DFT results

| Compound | Symmetry | Case | Theory | Remark | Result |
|---|---|---|---|---|---|
| isolated neutral Ne–W atom pair | - | lowest-lying state found, measured from the free-atom dissociation limit | scalar-relativistic CCSD(T) | not checked against measurements; lacks spin-orbit coupling, which matters here | interaction potential at an internuclear distance of 2.4 Å 0.477 eV; interaction potential at an internuclear distance of 2.6 Å 0.264 eV; interaction potential at an internuclear distance of 2.8 Å 0.142 eV; interaction potential at an internuclear distance of 3 Å 0.072 eV |
| gas-phase reaction SnH3(NEt2) → SnH4 + EtN=CHMe | - | - | transition-state theory on PBE0-D3(BJ) | not checked against measurements | log10 of the HPL rate constant k∞ in s⁻¹ at 200 °C -13.6; log10 of the HPL rate constant k∞ in s⁻¹ at 300 °C -8.9; log10 of the HPL rate constant k∞ in s⁻¹ at 400 °C -5.6 |
| In_4 cluster on the clean m-HfO2(-111) surface | - | most favorable adsorption geometry found, cluster unreacted with the surface | r2SCAN+rVV10 | this method missed its lab check | cluster binding energy per atom vs. separated adatoms on the surface (positive = bound) 0.46 eV; detachment energy of one atom to an isolated adatom 0.61 eV; average binding energy per atom of the supported cluster, free-atom reference (positive = bound) 2.00 eV; fragmentation energy into adsorbed clusters of 2 and 2 atoms 0.94 eV |
| reaction SiCH3* + H* → CH4* + Si* on Si-terminated hexagonal MoSi2(10-11) | - | - | r2SCAN+rVV10//rev-vdW-DF2 | the same calculation in rev-vdW-DF2 missed its lab check | activation barrier from reactants adsorbed at infinite separation 2.31 eV |
| clean W(110) | - | ordered monolayer of the carboxylic acid C19H38O2 (R-COOH → RCOO* + ½ H2, R = octadecyl), molecules packed at 3.54 per nm², 1 to a cell | r2SCAN+rVV10 on rev-vdW-DF2 geometries | this kind of calculation missed its lab check; such changes were mostly too negative; a carboxylate has bent over, and binds through its carbon too | ΔWF upon coating -1.23 eV |
| one Pd atom on free-standing single-layer 1H-MoS2 with a lone substitutional Nb on one Mo position | - | initial adsorption site, periodic layer of 81 atoms per supercell | HSE06+rVV10 on r2SCAN+rVV10 geometries | - | E_HOMO − E_vac (atom side) -6.13 eV; lowest unoccupied molecular orbital (LUMO) energy with respect to the vacuum on the atom's side of the sheet -5.45 eV |
| B in place of one Ru atom 0.2 Å below the Ru/Si-terminated CsCl-type RuSi(110) surface | - | B relaxes off the site | rev-vdW-DF2 | - | B height above the topmost atoms of the clean surface -0.73 Å; B off-centering distance 1.97 Å; closest boron–silicon contact distance 2.04 Å; closest boron–ruthenium contact distance 2.07 Å; net Bader charge of B -0.69 e; Δr_max (host atoms) 1.07 Å |
| Hf2Si2O5N2 in the amorphous state | - | reaction Si-O + H2O → Si-OH + H-O of one molecule with one Si-O bond, in the product formed at one typical bond 1.59 Å long, which had 3 O and 1 N around the attacked silicon and 2 Si around the outgoing oxygen at 171° to the bond | r2SCAN+rVV10 | a learned potential made the glass; other bonds change too; the attacked bond doesn't fully break | Bader charge on the attacked Si atom 3.20 e; net Bader charge on the departing O -1.53 e; q_Bader(O of the molecule) -1.42 e; partial charge (Bader) on the transferred H 0.64 e |
| the gas-phase reaction SiH3F → SiH2F + H | - | - | PBE0-D3(BJ) | - | R(Si-H_LG) in the reactant, LG = leaving group 1.481 Å; Wiberg-Mayer bond order to the leaving group (total) 0.93; relaxed force constant of the cleaved bond, before cleavage 290 N/m; sum of Bader atomic charges over the leaving ligand in the reactant -0.67 e; unrelaxed electronic dissociation energy 392 kJ/mol |
| WF6 adsorbate on a clean bixbyite In2O3(111) slab | - | molecular adsorbate, areal density 0.56 nm⁻² | r2SCAN+rVV10 | at best metastable, as a reacted form is lower in r2SCAN+rVV10 | length of the shortest adsorbate-to-surface F-In bond 2.14 Å; length of the shortest adsorbate-to-surface W-O bond 1.86 Å; largest change in W-F bond length on adsorption 0.239 Å |
| H-covered Ge(001)-2×1 | - | reaction Si2H6(g) + H* → SiH3* + SiH4(g) (exchange with a surface group; the two bonds swap partners) at a surface Ge atom, 2.56 nm² cell | r2SCAN+rVV10 | not checked against measurements | E_ads of the unreacted molecule (negative = bound) -0.37 eV; net reaction energy including product desorption, from separated reactants to separated products -0.42 eV; reaction energy ΔE, separated reactants → adsorbed products (before desorption) -0.61 eV; ΔE_des of the gaseous product 0.19 eV |
| Ru | Fm-3m | Se on Ru's site at the intrinsic stacking fault on (111) | r2SCAN (VASP) | - | relaxation volume far from the fault 3.5 Å3 |
| AlPt | #198 | freestanding 0.59-nm-diameter nanowire oriented along the [111] direction, Al8Pt8 per period, 16 atoms in total | PBEsol on rescaled r2SCAN geometries | partly reconstructed from the ideal cut | N(EF) 0.651 states/(eV atom) |
| amorphous In-Ga-Zn-O (In:Ga:Zn = 1:4:1) | - | In atom (with a share of the trapped electrons; neighbours O at 2.13, 2.24 and 2.24 Å; nearest metal In at 2.82 Å; 2.6 Å from the defect) at interstitial H (charge -1; as a hydroxyl; nearest metals Ga at 2.4 Å, Ga at 2.5 Å, In at 2.6 Å, Ga at 2.7 Å and In at 2.9 Å) | DFT-r2SCAN | not checked against measurements; a learned potential made the glass; metals trap two of the electrons, and in HSE06 such forms are almost never as stable as charge +1; includes a lasting rearrangement of the glass; without the cell's charged background, about 0.2 eV higher per unit of positive charge; with the core hole its sign may differ | initial-state In 1s core-level binding energy shift relative to the In average in the defect-free film 0.45 eV; change in the atom's initial-state In 1s binding energy on introducing the defect 0.25 eV |
| aqueous [MoOF5(OH)]²⁻ | - | pentagonal bipyramidal, singlet | ωB97M-V/SMD//B3LYP-D4 with no outer waters | - | energy of the highest occupied molecular orbital -10.631 eV; LUMO level (possibly a diffuse orbital) -0.024 eV; solvation free energy (continuum model) -850.5 kJ/mol; molecular dipole moment referenced to the center of mass 3.26 D |
| low-density a-InGaZnO4 model with ρ = 4.75 g·cm⁻³ | - | In atom (neighbours O at 2.03, 2.10, 2.11 and 2.17 Å; nearest metal Zn at 2.95 Å; 2.18 Å from the defect) at an O vacancy (charge +1; the missing O was bonded to 3 In; nearest metals In at 2.2 Å, In at 2.3 Å, In at 3.0 Å, Zn at 3.2 Å and In at 3.7 Å) | LAK on r2SCAN geometries | a learned potential made the glass; this form is never the stable one in HSE06 | local s spin magnetization inside the PAW sphere 0.051 electrons; l = 1 projected spin population in the atom's PAW augmentation sphere 0.031 electrons; d contribution to the atomic spin moment inside the PAW sphere 0.005 electrons |